{"compound": "a vacancy of O at the 180° domain wall on (010) in polar orthorhombic (Pca21) HfO2", "system": "with the tetragonal pattern reversed and the polar layers in register, which is locally Pbca, at -2% biaxial strain across the polar axis, charge +2, defect at (0.25, 0.75, 0.25) of the non-polar parent's cell, 3-fold O site, one defect per 52 Å² of wall, wall moving with oxygen crossing the cation plane", "method": "HSE06 on r2SCAN+rVV10 geometries", "remark": "not checked against measurements; uncorrected for its images' field, which can attract the wall", "barrier for the wall to step through the defect (easier direction) [eV]": 1.028, "barrier for the wall to step through the defect (harder direction) [eV]": 1.123, "highest overall climb for the wall to pass the defect (easier direction) [eV]": 1.185, "highest overall climb for the wall to pass the defect (harder direction) [eV]": 1.187}
{"compound": "Si-for-Hf substitution at the (010)-plane 180° ferroelectric domain wall in o-phase (Pca2_1) Hf₀.₅Zr₀.₅O₂", "system": "with the tetragonal pattern reversed and the polar layers in register, which is locally Pbca, cations ordered in planes that alternate along c, at +1% biaxial strain across the polar axis, charge 0, defect at (0, 0, 0) of the non-polar parent's cell, one defect per 53 Å² of wall, wall moving with oxygen crossing the cation plane", "method": "HSE06 on r2SCAN+rVV10 geometries", "remark": "not checked against measurements; a lower path may be missing", "barrier for the wall to step through the defect (easier direction) [eV]": 0.773, "barrier for the wall to step through the defect (harder direction) [eV]": 1.053, "highest overall climb for the wall to pass the defect (easier direction) [eV]": 1.370, "highest overall climb for the wall to pass the defect (harder direction) [eV]": 1.370}
{"compound": "(Fe_Ti–V_O) defect associate at the 180° domain wall lying in the (100) plane of tetragonal BaTiO₃", "system": "with a and b clamped to SrTiO3, charge +1, defect at (0.5, 0.5, 0.5) and (0, 0.5, 0.5) of the non-polar parent's cell, one defect per 65 Å² of wall, wall moving held flat", "method": "LDA on r2SCAN+rVV10 geometries", "remark": "not checked against measurements; uncorrected for its images' field, which can attract the wall; may not be converged with the cell's length", "barrier for the wall to step through the defect (easier direction) [eV]": 0.242, "barrier for the wall to step through the defect (harder direction) [eV]": 0.275, "highest overall climb for the wall to pass the defect (easier direction) [eV]": 0.421, "highest overall climb for the wall to pass the defect (harder direction) [eV]": 0.428}
{"compound": "F_O at the 180° (213̄0) domain wall in wurtzite ZnO", "system": "an IDB* with a kink every 2½ cells, whose step moves those kinks, charge +1, one defect per 89 Å² of wall", "method": "PBEsol on r2SCAN+rVV10 geometries", "remark": "not checked against measurements; uncorrected for its images' field, which can attract the wall", "barrier for the wall to step through the defect (easier direction) [eV]": 0.319, "barrier for the wall to step through the defect (harder direction) [eV]": 0.321, "highest overall climb for the wall to pass the defect (easier direction) [eV]": 0.631, "highest overall climb for the wall to pass the defect (harder direction) [eV]": 0.675}